Computed values

ErCoGe2 [Cmcm], (131) surface by r2SCAN meta-GGA (remark: on (131), next to Co) => ΔE‡_diss(H2*, r²SCAN) 0.08 eV, r2SCAN TS energy for H2 dissociation relative to the gas-phase molecule and clean surface -0.61 eV
Mn16GeSi15O48 [P1] by r2SCAN+U => bulk elastic modulus 91 GPa
YCu2Ge2 [I4/mmm], (103) facet by r2SCAN meta-GGA => E_vac − EF 4.13 eV
Th4Pd15Tl [P4/m] by r2SCAN meta-GGA => mean atomic volume 18.1 Å3/atom